InAlAsSb in R3m by GGA-PBEsol -> density of states at the Fermi level 0.025 states/eV per atom
SrCuNiAs2 in I-4m2, +3% uniaxial strain along [100], other dimensions held by GGA-PBEsol -> density of states at the Fermi level 0.393 states/eV per atom, energy relative to the unstrained cell 7.867 meV/atom, uniaxial stress, positive in tension 4.619 GPa
HfZrCN in P-6m2, (0001) plane strained biaxially by -3%, remaining dimensions unchanged by AM05 -> density of states at the Fermi level 0.239 states/eV per atom, energy relative to the unstrained cell 45.89 meV/atom, mean in-plane stress, positive in tension -21.39 GPa
NbMoS4 in P-6m2, biaxial ε_∥ = +1%, (0001) plane by GFN1-xTB (tight binding) -> density of states at the Fermi level 0.963 states/eV per atom, energy relative to the unstrained cell 1.935 meV/atom, mean in-plane stress, positive in tension 1.622 GPa
ordered Sn0.5Ge0.5 in C2/m, biaxial ε_∥ = +0.75%, (001) plane by GGA-PBEsol -> density of states at the Fermi level 0.497 states/eV per atom, energy relative to the unstrained cell 0.887 meV/atom, mean in-plane stress, positive in tension 0.853 GPa
Pb2HfNbO6 in P4/mmm, under 9 GPa pressure by PW91 -> density of states at the Fermi level 0.400 states/eV per atom
Zr2CN in P4/mmm, +2.25% strain along [100], no Poisson relaxation by vdW-DF-cx -> density of states at the Fermi level 0.248 states/eV per atom, mean Fermi velocity 7.880 10⁵ m/s, energy relative to the unstrained cell 9.176 meV/atom, uniaxial stress, positive in tension 10.12 GPa
YCd4PO4 in P4/mmm, +2.4% biaxial strain in the (001) plane by DFT-LDA (remark: doubtful: the k-mesh, or the interpolation on it, may be too coarse) -> density of states at the Fermi level 0.014 states/eV per atom